Computed values

With DFT-r2SCAN, we obtain for a (010)-oriented surface of orthorhombic Pt6Ni5Si (Cmmm) (5.8 Å thin film) an average DOS within approximately ±0.2 eV of the Fermi level of 0.983 states/eV per atom, a spin polarization near the Fermi level of -58.87 % and a maximum atom-resolved spin moment of 1.042 μ_B.
Calculations on Mo substituting for V in Ti2VCN2 (I4/mmm) (1 in 5) with DFT-HSE06 yield an average DOS within approximately ±0.4 eV of the Fermi level of 0.289 states/eV per atom.
With DFT-r2SCAN, we obtain for the neutral Se vacancy (site 1 of 4) in monoclinic RbTi5Se8 (C2/m) (28-atom supercell) an average DOS within approximately ±0.4 eV of the Fermi level of 0.733 states/eV per atom.
With vdW-DF3-opt2, we obtain for orthorhombic Zr4Ti2NbBi (Amm2) an average DOS within approximately ±0.4 eV of the Fermi level of 1.196 states/eV per atom and an excess enthalpy over a mechanical mixture of Amm2 Ti6NbBi and Amm2 Zr6NbBi of 13.23 meV atom⁻¹.
Calculations on a sheet of monoclinic NbMo2Se4Te2 (Cm) (1-layer-thick film) with vdW-DF yield a work function φ of 5.12 eV.
With DFT-r2SCAN, we obtain for Gd replacing La in m-LaNbO4 (substituted fraction x = 1/4) (remark: doubtful: it includes the strain energy of another functional's geometry) a substitution energy E_sub of 0.25 eV.
With BEEF-vdW, we obtain for the (110) surface of TaWN2 (Cmc21) (12.2 Å film) an average DOS within approximately ±0.2 eV of the Fermi level of 0.424 states/eV per atom.
With DFT-HSE06, we obtain for the neutral H interstitial in trigonal La2Ir (P-3m1) (27-atom supercell, La-rich conditions) (remark: doubtful: it includes the strain energy of another functional's geometry) a formation energy of -0.57 eV.